{"formula": "NbWSSe3", "sg": "P3m1", "case": "phosphorus atom occupying a sulfur lattice site, substitution level 1/4", "xc": "PBE+D3(BJ)", "cell parameter a [Å]": 3.323, "lattice parameter c [Å]": 12.38, "⟨dNN⟩ (dopant site, 3-fold coordination) [Å]": 2.430, "ΔV_atom/V_atom [%]": -0.480}
{"formula": "Ga2AlAs3", "sg": "Imm2", "xc": "DFT-PBE", "cell parameter a [Å]": 4.076, "unit-cell parameter b [Å]": 12.21, "lattice parameter c [Å]": 5.750}